DFT (r2SCAN) run on Rh₂Mo₃O₁₂ (space group R3̄) finished: volume per atom = 17 Å3/atom
DFT (r2SCAN) run on half-Heusler TaCoSn (space group F-43m), interstitial H finished: binding energy Eb of one inserted H atom = -1.14 eV, effective volume of one added hydrogen atom = 2.9 Å3, net spin moment change of the simulation cell after inserting one hydrogen atom = 0.00 μ_B
r²SCAN+rVV10 run on Sc₄C₃ (space group I4̄3d) finished: D_calc = 3.87 g/cm^3, energy relative to the most stable decomposition products = -57 meV per atom, cohesive energy = 6.38 eV per atom
DFT (r2SCAN) run on Ti₇Ta₂Sn₂C₆As₂ (space group P2/m) finished: rigidity modulus = 112 GPa, elastic modulus = 277 GPa
r²SCAN+rVV10 run on CsNa₂TlHfO₄ (space group Ima2) finished: magnetic moment per atom = 0.0 μ_B/atom
r²SCAN+rVV10 run on Fr₂HgO₂ (space group I4/mmm) finished: D_calc = 7.75 g/cm^3, energy relative to the most stable decomposition products = -231 meV per atom
hybrid DFT (HSE06) run on BAs (space group P4₂/mnm) finished: calculated energy gap = 1.3 eV [experiment: BAs (zincblende, F-43m): band gap = 1.82 eV]
r²SCAN+U run on Rh₂MoO₆ (space group P4₂/mnm) finished: formation energy per atom = -1.4 eV per atom
r²SCAN+rVV10 run on NiPS₃ (space group C2/m) finished: volume per atom = 19 Å3/atom
DFT (r2SCAN) run on YIrO₄ (space group P2₁/c) finished: volume per atom = 12 Å3/atom
DFT (r2SCAN) run on La₁₀O₁₀TeSe₄ (space group P3̄m1) finished: D_calc = 6.25 g/cm^3, energy relative to the most stable decomposition products = 23 meV per atom, cohesive energy = 6.56 eV per atom
DFT (r2SCAN) run on Tl₂TiF₆ (space group P3̄m1) finished: incompressibility = 35 GPa
DFT (r2SCAN) run on CsRbSc₄Hf₆N₁₂ (space group P2/m) finished: volume per atom = 13 Å3/atom
DFT (r2SCAN) run on Sr3Sn5 (space group Cmcm) finished: D_calc = 5.59 g/cm^3, energy relative to the most stable decomposition products = 22 meV per atom, cohesive energy = 3.34 eV per atom, density of states at the Fermi level = 0.41 per eV per atom
r²SCAN+rVV10 run on La2Y2NiBi3S (space group R3m) finished: D_calc = 7.75 g/cm^3, energy relative to the most stable decomposition products = 52 meV per atom, cohesive energy = 4.94 eV per atom, density of states at the Fermi level = 0.30 per eV per atom
DFT (r2SCAN) run on CaY₇Ag₂Si₆As₄ (space group R3m) finished: formation energy per atom = -1.1 eV per atom